Simulation summary

amorphous InGaZnO4 of low density (4.75 g/cm³), In atom (with a share of the trapped electrons; neighbours O at 2.04, 2.19, 2.32 and 2.40 Å; nearest metal In at 2.90 Å; 5.04 Å from the defect) at an O vacancy holding one H (charge -1; as H on metal; the missing O was bonded to 3 In; nearest metals In at 2.0 Å, In at 2.2 Å, In at 2.3 Å, Ga at 3.2 Å and Zn at 3.6 Å)
functional: r2SCAN ΔSCF
remark: not checked against measurements; a learned potential made the glass; it may ionize in a larger cell; metals trap two of the electrons, and in HSE06 such forms are almost never as stable as charge +1; without the cell's charged background, about 0.2 eV higher per unit of positive charge
core-level In 3d binding-energy shift (relative to its element's mean in the defect-free film): -1.07 eV